Computed values

At the r²SCAN level, ordered NbW₀.₅Mo₀.₅ (P4/mmm, #123) shows a lattice parameter along the a axis of 3.220 Å, a cell length c of 6.461 Å, a volumetric mass density of 11.54 g/cm3 and a ⟨dNN⟩ of 2.790 Å.
At the GGA-PBEsol level, Hf3Zn2Ga (P-3m1) shows a wavenumber of the lowest-lying optical phonon at the Brillouin zone centre (negative if imaginary) of 76.64 cm-1.
At the GGA-PBEsol level, Al₃BN₂P₂ (P-4m2, #115) shows a polycrystalline shear modulus in the Voigt-Reuss-Hill approximation of 91.88 GPa, a Young's modulus E in the Hill approximation of 229.3 GPa, a single-crystal elastic constant C11 of 297.4 GPa, a single-crystal elastic constant C12 of 47.23 GPa and a single-crystal elastic constant C13 of 116.1 GPa.
At the SCAN level, ordered Ga₀.₂₅Al₀.₇₅Sb (P-4m2, #115) shows a V/N of 29.2 Å3/atom.